Simulation summary

CaPt<sub>2</sub>O<sub>4</sub> (space group P4<sub>2</sub>/mmc, no. 131), neutral platinum vacancy defect (v<sub>Pt</sub>), 28 atoms per supercell
functional: DFT-HSE06
mean density of states in a window of roughly ±0.4 eV centred on E<sub>F</sub>: 0.349 states/eV per atom